Computed values

| crystal | case | method | remark | result |
|---|---|---|---|---|
| gaseous SbBr2⁻ | triplet, anion of: antimony dibromide | ωB97X-D3(BJ) | a ground state's spin is unsure | r(Sb-Br) (center to ligand) 2.753 Å; ∠Br–Sb–Br 180 ° |
| gaseous SbBr3 | - | PBE0-D3(BJ) | - | Sb-L bond length (L bound through Br) 2.493 Å; IAO charge on the central Sb 0.87 e; QTAIM charge on the central Sb 1.36 e |
| gaseous SbBr2 | - | PBE0-D3(BJ) | - | Sb-L bond length (L bound through Br) 2.489 Å; IAO charge on the central Sb 0.55 e; QTAIM charge on the central Sb 0.92 e |
| gaseous SbBr | - | PBE0-D3(BJ) | - | Sb-L bond length (L bound through Br) 2.485 Å; IAO charge on the central Sb 0.26 e; QTAIM charge on the central Sb 0.47 e |